Formula  System  Method  Remark  Nuclear quadrupole coupling constant C_Q of ⁶⁷Zn [MHz]
amorphous InGaZnO₄ cooled from the melt at 3 K/ps  Zn atom (bonded to 4 O at 1.87 to 2.13 Å), melt-quench model no. 2, without defects  HSE06 on r2SCAN geometries  such values missed their lab check; a learned potential made the glass  28.3